At the r2SCAN meta-GGA level, VIr on InP(110) shows an interfacial energy of 0.98 J/m2.
According to r2SCAN meta-GGA, Al substituting for Si at the TiN(111)/Si(111) interface (1.95·10¹⁴ at./cm²) (remark: a lone dopant may differ; an idealized interface; this method failed its lab check) has an n-type Schottky barrier height of 0.24 eV and a hole Schottky barrier height of 0.54 eV.